{"formula": "GaAlN2", "sg": "P-3m1, trigonal", "xc": "r2SCAN meta-GGA", "electron effective mass [mₑ]": 0.36}